compound & space group & system & functional & remark & result & expt. \\
\hline
Ti$_2$Ni$_2$SiGe & P2$_1$/m & - & HSE & doubtful: the average over energy may be far from the value at the Fermi level itself, and can even change the other way & density of states within about 0.4 eV of the Fermi level 0.225 states/eV per atom & - \\
In$_3$BP$_2$As$_2$ & Cmm2 & - & LDA & doubtful: the gap is so narrow that the bands may be inverted & hole mass (harmonic mean over directions) 0.395 m_e & - \\
MnPtAu$_2$ & P4/mmm & - & LDA & not the ground state & bulk modulus 208 GPa & - \\
Cr3Si-type Nb$_3$Si & - & +1.6% uniaxial deformation along [001] & r²SCAN & - & density 7.659 g/cm³; mean distance to the nearest neighbour 2.600 Å; shortest distance from Si to its first shell of neighbours 2.846 Å; longest distance from Si to its first shell of neighbours 2.871 Å; mean transverse strain -0.506 % & unstrained Nb3Si (Ni3P type): density 7.3 g/cm³ \\
Mg$_3$GaSn$_4$ & Pmmm & - & GGA-PBEsol & - & density of states within about 0.2 eV of the Fermi level 0.439 states/eV per atom & - \\
Ba2IrO4 & I4/mmm & - & r²SCAN & - & elastic constant C13 63.55 GPa; elastic constant C33 204.9 GPa; elastic constant C44 43.57 GPa; Poisson's ratio (Hill average) 0.310; longitudinal speed of sound in a polycrystal 4.946 km/s; transverse speed of sound in a polycrystal 2.593 km/s & - \\
Y$_3$Tl & Pm$\bar{3}$m & biaxially strained by -0.75% in the (111) plane & OFR2 & - & density of states within about 0.2 eV of the Fermi level 1.476 states/eV per atom; mean Fermi velocity 2.261 10⁵ m/s; energy relative to the unstrained cell 1.099 meV/atom; mean in-plane stress, positive in tension -0.787 GPa & - \\
Li4Pb2S5O & Cm & - & GGA-PBEsol & - & bulk modulus 35 GPa & - \\
Sc$_3$CoRh$_2$Pt$_6$ & C2/m & biaxially strained by -2.4% in the (001) plane & r²SCAN & - & lattice constant a 9.432 Å; lattice constant b 5.443 Å; lattice constant c 6.932 Å; density 14.65 g/cm³; mean distance to the nearest neighbour 2.717 Å; shortest distance from Rh to its first shell of neighbours 2.714 Å & - \\
W$_2$TiS$_5$Te & Cm & biaxially strained by +0.5% in the (001) plane & HSE06+D3 & - & calculated band gap 0.73 eV & - \\
C$_{10}$H$_8$I$_2$N$_2$Ni & C2/c & - & rVV10 & doubtful & hole mass (harmonic mean over directions) 4.680 m_e & - \\
Sr$_5$Se$_2$S$_2$Te & Immm & - & HSE & - & calculated band gap 2.84 eV & - \\
CuGeIn$_2$O$_5$ & P3m1 & - & r²SCAN & - & calculated band gap 0.00 eV & - \\
LuCoPb & P63/mmc & - & PBEsol+DMFT & - & largest lasting moment of a d shell in the paramagnet 0.464 μB; largest instantaneous moment of a d shell 1.498 μB; mass enhancement of the quasiparticles 1.742 & - \\
Sr$_5$Ag & P4/mmm & biaxially strained by -1% in the (100) plane & r²SCAN+SOC & - & density of states within about 0.2 eV of the Fermi level 1.039 states/eV per atom & - \\
Cr2CN & Pmmn & - & OFR2 & - & density of states within about 0.4 eV of the Fermi level 0.520 states/eV per atom; energy relative to the P-6m2 order 8.039 meV/atom & - \\
V$_2$OH$_2$F$_2$ & C2/c & under +2.4% shear between [010] and [001] & HSE & doubtful & mean electron mass 2.85 electron masses & - \\
AlPt$_2$Cu$_5$ & C2/m & - & GGA-PBEsol & - & calculated band gap 0.00 eV & - \\
RuIr$_4$Si$_5$ & Cmmm & - & GGA-PBEsol & - & volume 13.0 Å³ per atom & - \\
SrCa$_2$MoN$_4$ & Pmn2$_1$ & at 8 GPa & HSE & - & calculated band gap 3.61 eV & - \\
Sr$_3$VN$_3$ & Cmcm & - & PET-OMat-S (machine-learned potential) & - & volume 19.0 Å³ per atom & - \\
Sr$_2$IrGa$_2$ & C2/m & - & MACE-MPA-0 (machine-learned potential) & - & lowest optical phonon at the zone centre (negative if imaginary) 47.75 cm⁻¹ & - \\
NiMo5 & Cmmm & - & r²SCAN & - & elastic Debye temperature 355.8 K & - \\
W$_6$Ni$_7$ & R$\bar{3}$m & biaxially strained by +0.5% in the (0001) plane & GGA-PBEsol & - & calculated band gap 0.00 eV & - \\